r2SCAN with HSE06 band edges gives La on C's site in 3C-SiC in F-43m (in the growth that favours it most, with chemical potentials relative to the elements of -1.03 eV for La and -0.01 eV for C) (remark: an unsure finite-size correction; not converged with the cell's size; not checked against measurements) a defect formation energy of the +5 charge state for EF at the valence band edge of 7.55 eV.